{"formula": "Zr₂V₂C₃", "sg": "R3m", "case": "in the Ta₂V₂C₃ lattice", "xc": "SCAN+rVV10", "electronic DOS in a window of about ±0.2 eV centered on the Fermi energy [states/eV per atom]": 0.412}
{"formula": "Fe5Pb", "sg": "P4/mmm", "case": "spins ferromagnetic", "xc": "vdW-DF", "electronic DOS in a window of about ±0.4 eV centered on the Fermi energy [states/eV per atom]": 0.830, "spin polarization around the Fermi energy [%]": -28.23, "maximum local spin moment [μB]": 2.570}
{"formula": "Ba2ZrSnO6", "sg": "P4/mmm", "xc": "PBEsol", "volume per atom [Å³/atom]": 14.3}
{"formula": "Ti₂Co₂SiGe", "sg": "Pmc2₁", "case": "Pmc21 configuration, 67% heteroatomic pairs", "xc": "PBEsol", "volume per atom [Å³/atom]": 13.0}